r2SCAN on r2SCAN+rVV10 geometries gives a freestanding (1̄11)-oriented monoclinic Hf₀.₅Zr₀.₅O₂ (P21/c) thin film with a thickness of 6 cation layers (Hf and Zr in alternate planes, bare, doped with 1 Ce for Hf per 44 Å² cell, dopants in the second cation layer) (remark: the same calculation in r2SCAN+rVV10 missed its lab check) a segregation energy from the film's middle (negative if favorable) of -0.038 eV per Ce.